formula; space group; system; functional; remark; result
Ba₃LiO₉Ru₂; P3̄m1, No. 164; neutral vacant oxygen site (next to 1 Ru), 30 atoms per supercell; HSE06; doubtful: the cells may be in different spin or electronic states, so their differences needn't come from the stated change; electronic density of states near the Fermi level (within about 0.4 eV) 0.316 states/eV per atom
AsC₂GaMn₄ (112̄0); P6̄m2, No. 187; 5.8 Å slab; r²SCAN; -; magnetic moment 1.25 Bohr magnetons per atom